Calculated properties

1. bare Ta(110) surface, O atom (bonded to H and C, and to 2 Ta of the surface) of intact adsorbed hexafluoroacetylacetone (enol), adsorption density 0.81 nm⁻²: PBEsol ΔSCF on r2SCAN+rVV10 geometries (remark: not checked against measurements) core-level O 1s binding-energy shift (relative to O bonded to H and C in gaseous Hhfac, after adding the adsorbate-free surface's work function) -1.25 eV
2. HfO2 (Pca21, orthorhombic), complex formed by Ta at the Hf position and interstitial H (Ta_Hf–H_i), charge 0, C1 symmetry, local vibrational mode: the highest of 3, mainly a stretch of Ta-H: HSE06 at r2SCAN's lattice harmonic wavenumber 1839 cm-1
3. transition state of the gas-phase ligand exchange WH2Cp2 + SiH3N(CH3)2 → WH(N(CH3)2)Cp2 + SiH4, S = 0 pathway: ωB97X-D3(BJ) W-H distance (breaking bond) 2.26 Å, W-H Mayer bond order (breaking bond) 0.38, Si-N distance (breaking bond) 1.85 Å, Si-N Mayer bond order (breaking bond) 0.71, W-N distance (forming bond) 2.68 Å, W-N Mayer bond order (forming bond) 0.21
4. a-InGaZnO (In:Ga:Zn = 2:1:1), O atom (bonded to 2 In and 1 Zn; 3.94 Å from the defect) at an O vacancy (charge +2; the missing O was bonded to 2 In and 1 Ga; nearest metals In at 2.0 Å, In at 2.3 Å, Ga at 2.5 Å, In at 3.1 Å and In at 3.4 Å): LAK on r2SCAN geometries (remark: such values missed their lab check; a learned potential made the glass; includes a lasting rearrangement of the glass) quadrupole coupling C_Q of ¹⁷O 3.84 MHz
5. sphalerite-type Al0.75Sc0.25N with Ca and Si occupying 4.17% and 4.17% of the cation sublattice, respectively, fully relaxed, single Al32Sc12Si2Ca2N48 SQS: HSE06 on r2SCAN+rVV10 geometries (remark: not checked against measurements) energy relative to the wurtzite phase 128.2 meV per formula unit
6. α-cristobalite SiO2(101) surface with 4.9 single silanol groups per nm², band of the bend of OH bonded to Si (mixed with the motion of the slab's own bonds; Si-O stretch of OH bonded to Si; the lower in wavenumber of 2 such; 2 modes per cell) at the reacting site after the step O-HfCl3* + HCOOH → O-HfCl2(O2CH)* + HCl (earlier: HfCl4 binds at O-H and loses Cl as HCl), 1.6 nm² supercell: PBEsol (remark: such values missed their lab check in r2SCAN+rVV10; another conformer than in r2SCAN+rVV10; the product may have lower forms; less sure, as it couples to atoms that were held) harmonic wavenumber (intensity-weighted mean) 862 cm-1
7. Si(111) with adsorbed H covering the rest of the surface, band of the symmetric Si-H stretch of SiH3 bonded to Si (2 modes per cell) at the reacting site after the step Si2H6(g) → SiH3* + SiH3* (at two neighbouring top atoms (bare Si and bare Si)), 1.2 nm² supercell: r2SCAN+rVV10 (remark: the product may have lower forms) harmonic wavenumber (intensity-weighted mean) 2200 cm-1, anharmonic wavenumber (Morse estimate) 2123 cm-1, harmonic wavenumber with D in place of H 1565 cm-1
8. oxidative addition of SiH2Cl2 to Ir(acac)(cod) in the gas phase, giving Ir(SiH2Cl)(acac)(cod)Cl, acac: acetylacetonate, cod: 1,5-cyclooctadiene: PBE0-D3(BJ)//ωB97X-D3(BJ) (remark: the same calculation in ωB97M-V missed its lab check on transition metals' reaction enthalpies) reaction enthalpy at 298 K -21.8 kJ/mol
9. P21/c ZrO2 co-doped with 6.25% Y on the cation sublattice and 3.12% H on the anion sublattice, fully relaxed, single Zr30Y2O62H2 SQS: LDA mean static permittivity (at fixed strain) 18.8, lowest principal static permittivity (at fixed strain) 15.7, middle principal static permittivity (at fixed strain) 19.7, highest principal static permittivity (at fixed strain) 21.1
10. 4H-SiC (P63mc), B on Si's site next to S on C's site, 4H polytype, charge 0, spin 1/2, on the hexagonal site of C and the hexagonal site of Si, about Cs symmetry: DD-PBE0 on HSE06 geometries (remark: the cell is far too small for this state; sensitive to the k-mesh) net spin on all the B atoms 0.00 electrons, net spin on all the C atoms 0.25 electrons, net spin on all the S atoms 0.02 electrons, net spin on all the Si atoms 0.73 electrons
11. a single Co adatom on two layers of pseudomorphic Ru on Pt(111): PBEsol (remark: the same calculation in r2SCAN+rVV10 missed its lab check on metal adatoms; the added element's arrangement is assumed) adsorption energy from the free atom (negative if bound) -4.803 eV
12. Sn_Ga with added F near the a-HfO2/a-InGaZnO4 interface, depth in a-InGaZnO4 = 1.1 Å, relative to interface 1: HISS (remark: one site in one model; the passivant doesn't stay bonded at the defect; includes a wider rearrangement of the stack; involves a charge at which the stack's own anions bond to each other; the same calculation in HSE06 missed its lab check) transition level above valence band of amorphous InGaZnO4 (+2/0) 2.11 eV
13. single Pd atom adsorbed on clean ZrN(100): r2SCAN+rVV10 (remark: the program warned about an electronic state) distance to the nearest N atom (at the easiest hop's saddle) 2.60 Å, height above the clean surface's outermost atom (at the easiest hop's saddle) 2.11 Å, Bader charge (at the easiest hop's saddle) -0.83 e, magnitude of its Hirshfeld spin moment (at the easiest hop's saddle) 0.00 μB
14. bare Rh(111), C atom (in CH3Al; bonded to 3 H and Al) of the adsorbed product of the step AlMe2* → AlMe* + Me* (earlier: AlMe3 monomer dissociates at its bond to Me), coverage 1.01 per nm²: RPBE ΔSCF on r2SCAN+rVV10 geometries (remark: its lab check passed, but had no case like this; the product may have lower forms) core-level C 1s binding energy (from the Fermi level, calibrated to one measured line) 283.60 eV
15. bixbyite In2O3 (Ia-3, cubic), B at the In position (BIn), boron relaxed away from the ideal C2 indium position, +2 charged defects at 1×10²⁰ per cm³, scattering by free carriers omitted: HSE06 (partly with r2SCAN force constants) + T-matrix and Boltzmann transport (remark: the same calculation in r2SCAN missed its lab check on dopants that give free carriers; the defect's scattering is probably a little low) lattice thermal conductivity at 300 K (free paths limited by boundaries to 20 nm) 3.09 W/(m K), lattice thermal conductivity at 300 K (free paths limited by boundaries to 100 nm) 4.64 W/(m K), lattice thermal conductivity at 300 K (free paths limited by boundaries to 1000 nm) 7.39 W/(m K)
16. α-quartz GeO2, complex formed by F at the O position and Hf at the Ge position (FO–HfGe), charge 0, spin 1/2, about C1 symmetry, nucleus: O with 2 Ge at 1.74 to 1.75 Å, 3.37 Å from the atom with the most spin: r2SCAN on HSE06 geometries (remark: this charge is never the stable one; in a test radical the isotropic part was over 25% off the all-electron value) isotropic ¹⁷O hyperfine coupling a -13.4 MHz, axial ¹⁷O hyperfine coupling b (A∥ = a + 2b) -1.16 MHz
17. (10-10) face of AlN with one F adsorbed on each topmost Al site and one H on each topmost N site, etch step *Al + *NH + HF(g) + HF(g) → *Al-F + *NH-H + HF(g) (HF splitting its H-F bond over Al and NH, with a second HF as the proton's relay), 0.93 nm² supercell: r2SCAN+rVV10 calculated gap of the thin slab with its surface states (before the step) 5.27 eV
18. near-interfacial V_O defect containing 2 added H atoms, a-La2O3 on a-SiO2, depth in a-SiO2 = 6.0 Å, relative to interface 1: HISS (remark: one site in one model; the passivant doesn't stay bonded at the defect; includes a wider rearrangement of the stack; an unsure charge correction; not checked against measurements) binding energy (positive if bound) relative to 2 free H atoms (Fermi level at the VBM of amorphous La2O3) 9.39 eV
19. SiO2/4H-SiC(11-20) interface, O atom (bonded to 2 Si at 1.64 to 1.65 Å with an angle of 144°; 2.4 Å from the defect's centre; 3.9 Å into the amorphous SiO2 from the interface) at an O vacancy (charge 0; 3.9 Å into the amorphous SiO2 from the interface) in a stack: r2SCAN ΔSCF on HSE06 geometries (remark: atoms' shifts narrowly missed their lab check; one small model of the interface) core-level O 1s binding-energy shift (relative to the mean line inside the amorphous SiO2 without the defect) -0.20 eV
20. HfC (Fm-3m, cubic), Li diffusion by exchange with a vacancy, Hf-substitutional, in a pair with V_Hf, rich limits at Δμ_i = 0 or zero vacancy formation energy, whichever is reached first, without other compounds: PBEsol on r2SCAN geometries (remark: the same calculation in r2SCAN missed its lab check; diffusion in real samples may be far faster) activation energy of diffusion with equilibrium vacancies (Hf-rich) 10.38 eV, activation energy of diffusion with equilibrium vacancies (C-rich) 9.16 eV
21. A-La2O3, complex formed by N at the O position and Zr at the La position (NO–ZrLa), charge +3, at a 4-fold site of O, C1 symmetry, local vibrational mode: the only one found about its light atoms, mainly a stretch of O-N: r2SCAN share of the mode's kinetic energy (on the defect's N) 0.54, share of the mode's kinetic energy (on an O 1.37 Å from the defect's N) 0.46, angle of the motion from the c axis (for the defect's N) 57 degrees
22. ZrHfO4 (Pc, monoclinic), complex formed by C at the O position and C at the O position (CO–CO), polar o-phase, (001)-layered Hf/Zr superlattice, q = -1, spin-1/2, sites: O with 2 Hf + 2 Zr at 2.19 Å on average, and O with 2 Hf + 2 Zr at 2.19 Å on average, ~C1 local symmetry: PBEsol on HSE06 geometries (remark: this charge is never the stable one) net spin on all the C atoms 0.55 electrons, net spin on all the Hf atoms 0.25 electrons, net spin on all the O atoms 0.16 electrons, net spin on all the Zr atoms 0.04 electrons
23. amorphous indium-zinc oxide (1:5 In:Zn), O atom (bonded to 4 Zn; 2.97 Å from the defect) at an O vacancy holding one H (charge +1; as H on metal; the missing O was bonded to 4 Zn; nearest metals Zn at 1.9 Å, Zn at 2.0 Å, Zn at 2.1 Å, Zn at 3.1 Å and Zn at 3.1 Å): HSE06 on r2SCAN geometries (remark: such values missed their lab check; a learned potential made the glass; the sign means little, as η is near 1) quadrupole coupling C_Q of ¹⁷O -2.42 MHz
24. amorphous In-Ga-Zn oxide (In:Ga:Zn = 2:3:1), O atom (bonded to 1 In and 2 Ga; 2.98 Å from the defect) at an O vacancy (charge +2; the missing O was bonded to 2 In and 2 Ga; nearest metals Ga at 2.2 Å, In at 2.4 Å, In at 2.5 Å, Ga at 3.0 Å and Ga at 3.3 Å): HSE06 on r2SCAN geometries (remark: such values missed their lab check; a learned potential made the glass) quadrupole coupling C_Q of ¹⁷O 6.43 MHz
25. AlNi (Pm-3m, cubic), Os diffusion by exchange with a vacancy, starting from an Os_Al–V_Al pair, whose minimum-energy arrangement puts Os on the Ni sublattice: RPBE on r2SCAN geometries (remark: not checked against measurements; a lower, disordered structure isn't counted; an upper bound; activation energies built on it missed their lab check) migration barrier (in all three dimensions) 1.95 eV, top of the highest hop in which the guest moves (above the lowest guest-vacancy pair) 1.26 eV
26. Ga_Si substitutional defect near the Si3N4/Al0.25Ga0.75N interface, polar-face model, 1.9 Å into the amorphous Si3N4 from interface 1, the metal face, (0001), of Al0.25Ga0.75N against Si3N4, at a site bonded to 4 N, Fermi level at the VBM of Al0.25Ga0.75N, against α-Ga and Si: r2SCAN (remark: one site in one model; includes a wider rearrangement of the stack; the defect moves or rebonds away from this site; not checked against measurements) formation energy (charge +1) 2.25 eV
27. bare W(110) surface, C atom (bonded to H and 2 C, and to W of the surface) of intact adsorbed Ru(EtCp)2, adsorption density 0.88 nm⁻²: r2SCAN ΔSCF on r2SCAN+rVV10 geometries (remark: not checked against measurements; partly dissociated, with a bond stretched by over 18%) core-level C 1s binding-energy shift (relative to C bonded to H, 2 C and Ru in gaseous Ru(EtCp)2, 1.43, 1.43 and 2.18 Å from its heavy neighbours, after adding the adsorbate-free surface's work function) -1.16 eV, final-state (screening) part of the C 1s shift (relative to C bonded to H, 2 C and Ru in gaseous Ru(EtCp)2, 1.43, 1.43 and 2.18 Å from its heavy neighbours, after adding the adsorbate-free surface's work function) -2.53 eV
28. Ru (P63/mmc, hexagonal), Al-O pair (Al on Ru's site and interstitial O), 96-site supercell, pair separation 2.90 Å, 3 common host neighbors, O coordinated by 4 Ru: r2SCAN (remark: not checked against measurements) binding energy (positive if they attract) -0.123 eV
29. bare amorphous InGaZnO4, band of the umbrella of CH3 bonded to Al (the higher in wavenumber of 2 such; one mode per cell) at the reacting site before the step AlMe2* → AlMe* + Me* (earlier: AlMe3 monomer dissociates at its bond to Me), 1.2 nm² supercell: rev-vdW-DF2 (remark: such values missed their lab check in r2SCAN+rVV10; one small patch, and a learned potential made the glass) harmonic wavenumber 1176 cm-1
30. gaseous VPhCl3, name: trichloro(phenyl)vanadium: ωB97X-D3(BJ) Hirshfeld charge on the V atom 0.35 e, Hirshfeld charge on the phenyl ligand 0.02 e, Hirshfeld charge on each Cl atom -0.12 e, Hirshfeld spin population on the V atom 0.97, Hirshfeld spin population on the phenyl ligand -0.02, Hirshfeld spin population on each Cl atom 0.02
31. a shorted capacitor of tetragonal (P4mm) PbZr0.5Ti0.5O3 (001) between Rh-ended RhAl(001) electrodes, 17 cation planes thick, ending in (Zr,Ti)O2, ordered alloy, CsCl-type RhAl strained to fit the film, abrupt single-domain model: PBEsol with a finer k-mesh on r2SCAN+rVV10 geometries (remark: the same calculation in HSE06 missed its lab check; the electrode is strained by up to 5.2%; carriers spilled into the film in r2SCAN+rVV10, so barriers and fields reflect a pinned band edge, not the interface) electron barrier (interface that the polarization points away from) 1.20 eV, electron barrier (interface that the polarization points toward) -0.15 eV, hole barrier (interface that the polarization points away from) 1.21 eV, hole barrier (interface that the polarization points toward) 2.57 eV
32. corundum (Al2O3), complex formed by La at the Al position and a native O interstitial (La_Al–O_i), ground-state configuration in each charge state: HSE06 (remark: not checked against measurements) relaxation volume (charge 0) 26.6 Å³, slope of the formation energy with tensile biaxial strain in the (001) plane (charge 0) -872 meV/%, slope of the formation energy with tensile strain under uniaxial stress along [100] (charge 0, minimum over orientations) -356 meV/%, slope of the formation energy with tensile strain under uniaxial stress along [100] (charge 0, maximum over orientations) -254 meV/%